Calculated properties

BaSn2S5 (#56)
functional: DFT-HSE06
computed least direct gap: 2.56 eV
computed band gap with spin-orbit coupling: 2.50 eV
computed least direct gap with spin-orbit coupling: 2.56 eV
expt.: BaSn2S5 (orthorhombic): band gap 2.35 eV (single crystal, approximate value)